| formula | space group | functional | result |
|---|---|---|---|
| FeYBa<sub>2</sub>O<sub>6</sub> | Fm-3m | r²SCAN+U | one-dimensional rms displacement of Ba atoms at 0 K 0.035 Å; one-dimensional rms displacement of Y atoms at 0 K 0.033 Å; one-dimensional rms displacement of Fe atoms at 0 K 0.034 Å; one-dimensional rms displacement of O atoms at 0 K 0.059 Å |
| Cu2ZnSnSe4 | I-42m | r2SCAN | one-dimensional rms displacement of Cu atoms at 0 K 0.054 Å; one-dimensional rms displacement of Zn atoms at 0 K 0.049 Å; one-dimensional rms displacement of Sn atoms at 0 K 0.039 Å; one-dimensional rms displacement of Se atoms at 0 K 0.043 Å |
| YHf2F11 | Ibam | r2SCAN | one-dimensional rms displacement of Y atoms at 0 K 0.034 Å; one-dimensional rms displacement of Hf atoms at 0 K 0.028 Å; one-dimensional rms displacement of F atoms at 0 K 0.067 Å |
| In<sub>6</sub>Se<sub>7</sub> | P2<sub>1</sub>/m | r²SCAN+rVV10 | one-dimensional rms displacement of In atoms at 0 K 0.046 Å; one-dimensional rms displacement of Se atoms at 0 K 0.045 Å |
| Si-III | - | r2SCAN | one-dimensional rms displacement of Si atoms at 0 K 0.050 Å |
| RhMn<sub>3</sub>S<sub>6</sub> | R-3 | r2SCAN | one-dimensional rms displacement of Mn atoms at 0 K 0.046 Å; one-dimensional rms displacement of Rh atoms at 0 K 0.037 Å; one-dimensional rms displacement of S atoms at 0 K 0.053 Å |
| Sn<sub>2</sub>Rb<sub>2</sub>O<sub>3</sub> | R-3m | r2SCAN | one-dimensional rms displacement of Rb atoms at 0 K 0.052 Å; one-dimensional rms displacement of Sn atoms at 0 K 0.039 Å; one-dimensional rms displacement of O atoms at 0 K 0.076 Å |
| FeVP | Pnma | r2SCAN | one-dimensional rms displacement of V atoms at 0 K 0.040 Å; one-dimensional rms displacement of Fe atoms at 0 K 0.035 Å; one-dimensional rms displacement of P atoms at 0 K 0.041 Å |
| NiNb<sub>4</sub>Si | P4/mcc | r2SCAN | one-dimensional rms displacement of Nb atoms at 0 K 0.035 Å; one-dimensional rms displacement of Ni atoms at 0 K 0.037 Å; one-dimensional rms displacement of Si atoms at 0 K 0.044 Å |
| RbAg(NO3)2 | P21/c | r2SCAN | one-dimensional rms displacement of Rb atoms at 0 K 0.054 Å; one-dimensional rms displacement of Ag atoms at 0 K 0.054 Å; one-dimensional rms displacement of N atoms at 0 K 0.062 Å; one-dimensional rms displacement of O atoms at 0 K 0.079 Å |
| TiCo<sub>2</sub>Ge | Fm-3m | r2SCAN | one-dimensional rms displacement of Co atoms at 0 K 0.039 Å; one-dimensional rms displacement of Ti atoms at 0 K 0.038 Å; one-dimensional rms displacement of Ge atoms at 0 K 0.036 Å |
| PrCo2Ge2 | #139 | r2SCAN | one-dimensional rms displacement of Pr atoms at 0 K 0.034 Å; one-dimensional rms displacement of Co atoms at 0 K 0.041 Å; one-dimensional rms displacement of Ge atoms at 0 K 0.039 Å |
| Ga<sub>5</sub>Bi<sub>3</sub>O<sub>12</sub> | Ia-3d | r2SCAN | one-dimensional rms displacement of Bi atoms at 0 K 0.034 Å; one-dimensional rms displacement of Ga atoms at 0 K 0.036 Å; one-dimensional rms displacement of O atoms at 0 K 0.056 Å |
| layered α-AlLiO<sub>2</sub> | - | r2SCAN | one-dimensional rms displacement of Li atoms at 0 K 0.084 Å; one-dimensional rms displacement of Al atoms at 0 K 0.041 Å; one-dimensional rms displacement of O atoms at 0 K 0.049 Å |
| LiTi2(PO4)3 | R-3c | r2SCAN | one-dimensional rms displacement of Li atoms at 0 K 0.137 Å; one-dimensional rms displacement of Ti atoms at 0 K 0.039 Å; one-dimensional rms displacement of P atoms at 0 K 0.039 Å; one-dimensional rms displacement of O atoms at 0 K 0.060 Å |
| Hg<sub>2</sub>Ag<sub>2</sub>BaO<sub>4</sub> | P4/nbm | r2SCAN | one-dimensional rms displacement of Ag atoms at 0 K 0.049 Å; one-dimensional rms displacement of Ba atoms at 0 K 0.040 Å; one-dimensional rms displacement of Hg atoms at 0 K 0.036 Å; one-dimensional rms displacement of O atoms at 0 K 0.064 Å |
| Mn<sub>4</sub>La<sub>2</sub>Ba<sub>2</sub>O<sub>11</sub> | Cmmm | r²SCAN+U | one-dimensional rms displacement of Ba atoms at 0 K 0.036 Å; one-dimensional rms displacement of La atoms at 0 K 0.032 Å; one-dimensional rms displacement of Mn atoms at 0 K 0.036 Å; one-dimensional rms displacement of O atoms at 0 K 0.059 Å |
| CuGdOSe | P4/nmm | r2SCAN | one-dimensional rms displacement of Gd atoms at 0 K 0.032 Å; one-dimensional rms displacement of Cu atoms at 0 K 0.058 Å; one-dimensional rms displacement of O atoms at 0 K 0.054 Å; one-dimensional rms displacement of Se atoms at 0 K 0.043 Å |
| Re<sub>2</sub>CoBa<sub>4</sub>O<sub>12</sub> | R-3m | r²SCAN+U | one-dimensional rms displacement of Ba atoms at 0 K 0.036 Å; one-dimensional rms displacement of Co atoms at 0 K 0.041 Å; one-dimensional rms displacement of Re atoms at 0 K 0.027 Å; one-dimensional rms displacement of O atoms at 0 K 0.059 Å |
| kagome Sn<sub>2</sub>Fe<sub>3</sub> | - | r2SCAN | one-dimensional rms displacement of Fe atoms at 0 K 0.044 Å; one-dimensional rms displacement of Sn atoms at 0 K 0.037 Å |
| CaRh2 | Fd-3m | r2SCAN | one-dimensional rms displacement of Ca atoms at 0 K 0.050 Å; one-dimensional rms displacement of Rh atoms at 0 K 0.038 Å |
| Cs3V2Cl9 | P63/mmc | r²SCAN+U+rVV10 | one-dimensional rms displacement of Cs atoms at 0 K 0.050 Å; one-dimensional rms displacement of V atoms at 0 K 0.049 Å; one-dimensional rms displacement of Cl atoms at 0 K 0.062 Å |
| CdCuAgSiSe<sub>4</sub> | I-4 | r2SCAN | one-dimensional rms displacement of Ag atoms at 0 K 0.055 Å; one-dimensional rms displacement of Cu atoms at 0 K 0.056 Å; one-dimensional rms displacement of Cd atoms at 0 K 0.048 Å; one-dimensional rms displacement of Si atoms at 0 K 0.049 Å; one-dimensional rms displacement of Se atoms at 0 K 0.045 Å |
| NiTaP | Pnma | r2SCAN | one-dimensional rms displacement of Ta atoms at 0 K 0.028 Å; one-dimensional rms displacement of Ni atoms at 0 K 0.041 Å; one-dimensional rms displacement of P atoms at 0 K 0.042 Å |